Task: estimate the r²SCAN result for a neutral vacancy on the cobalt sublattice in ruthenium cobalt gallium silicide RuCoGaSi (space group F4̄3m) (relative to the pure elements, supercell of 32 atoms).
Answer: ΔE_f 0.65 eV

Task: estimate the PET-OMAD-S (machine-learned potential) result for a neutral Pd interstitial in Pd2AuSe3 (space group P-3m1) (36-atom cell, from the pure elements).
Answer: ΔE_f -0.19 eV

Task: estimate the r²SCAN result for a neutral vacancy on the silver sublattice in W-Pd-Ag compound WPd₂Ag (space group P4/mmm) (relative to the pure elements, supercell of 32 atoms).
Answer: ΔE_f 1.19 eV

Task: estimate the r²SCAN result for a neutral Cd vacancy (site 4 of 6) in Cd3HgS4 (space group P1) (32-atom cell, from the pure elements).
Answer: ΔE_f 4.49 eV